First-principles data

When FrUSe3 [Pm-3m, No. 221] is calculated with r²SCAN+rVV10, the energy separation to the next valence band of the same spin is 0.00 eV.
When La5RuBi2 [Pnma] is calculated with r²SCAN+rVV10, the heat of formation is -0.83 eV per atom.
When BiCo4O8 [C2/m, No. 12] is calculated with r²SCAN+U, the shear modulus of elasticity is 70.9 GPa, the elastic modulus (E) is 180 GPa, the negative ratio of transverse to axial strain is 0.27, the ρ_calc is 6.29 g/cm^3, the bulk modulus is 127 GPa and the universal anisotropy factor AU is 1.3.
When Ca2ZrPd9 [P4/mmm, No. 123] is calculated with r²SCAN, the shear modulus of elasticity is 47.9 GPa, the elastic modulus (E) is 128 GPa, the negative ratio of transverse to axial strain is 0.33, the ρ_calc is 9.34 g/cm^3, the bulk modulus is 126 GPa and the universal anisotropy factor AU is 0.79.